r²SCAN predicts that Ni3Sn4 (space group No. 12) has a minimum interatomic distance of 2.535 Å.
r²SCAN predicts that the (10-10) surface of ZnNiTe2 (space group P-3m1) (11.0 Å film) has a vacuum work function of 4.88 eV.
optB86b-vdW gives IrRu3Rh6Ni2Al12 (space group Fmm2) (remark: doubtful: it includes the strain energy of another functional's geometry) an E_mix (ref. Ru2Rh3NiAl6 and Ir2Rh3NiAl6, both Pmmm) of -9.349 meV/atom.
LDA predicts that LiMoC2 (space group No. 166) (remark: doubtful: it includes the strain energy of another functional's geometry) has an E_f of 0.61 eV/atom.
GGA-PBE predicts that a freestanding sheet of dibismuth tritelluride (Bi2Te3) (space group No. 166) (2 layers) has a CBM depth below vacuum of 4.29 eV. As measured, Bi2Te3 (R-3m) has an electron affinity of 5.2 eV.
Stillinger-Weber (force field) predicts that HgZnS2 (space group P3m1) has a Voigt–Reuss–Hill shear modulus of 28.08 GPa, a VRH Young's modulus of 76.04 GPa, a stiffness matrix element C11 of 130.3 GPa, a stiffness matrix element C12 of 67.36 GPa, a stiffness matrix element C13 of 63.89 GPa and a stiffness matrix element C33 of 130.0 GPa.
GGA-PBE gives ordered Sn0.1Ge0.6Si0.3 (space group No. 8) a computed maximum bandgap in the neighbourhood of the Fermi energy of 0.214 eV and a computed HOMO-LUMO gap of 0.214 eV.
PBE+D3(BJ) gives PI3 (space group R-3) (remark: doubtful) an electron effective mass of 0.66 m_0.
LAK predicts that BaSrF2I2 (space group No. 74) (remark: doubtful) has a hole effective mass m_h* harmonically averaged over directions of 1.090 m_0.
GGA-PBE gives the (100) face of lithium zinc thiophosphate (LiZnPS4) (space group No. 82) (5.7 Å film) an ionization energy of 6.10 eV.
GGA-PBE predicts that GdEuO2 (space group No. 160) (remark: doubtful) has a density of states N(E) averaged over approximately E_F ± 0.2 eV of 0.711 states/eV per atom and a spin polarization around the Fermi energy of 10.04 %.
MACE-MPA-0 (machine-learned potential) predicts that the (11-20) face of delafossite copper indium oxide (space group No. 166) (5.0 Å film) has a surface energy per unit area of 0.88 J/m2.
GGA-PBEsol gives a Ga_Ge center (site 1 of 2) in ordered Ge1.5Si1.5N4 (space group No. 5) (1 in 6) an energy of substitution of 0.67 eV.
r²SCAN predicts that a neutral W_Mo center in W2MoSi6 (space group No. 21) (36-atom cell, from the pure elements) has a defect formation energy of 0.63 eV.
GFN1-xTB (tight binding) predicts that Mo4S7Se (space group P3m1) (remark: doubtful: it relaxed to a cell whose proportions differ from the given one's by over 8%) has a computed maximum bandgap in the neighbourhood of the Fermi energy of 0.469 eV and a computed HOMO-LUMO gap of 0.469 eV.
HSE03 gives the (110) face of TiSnS4 (space group No. 74) (7.5 Å film) a CBM depth below vacuum of 5.28 eV.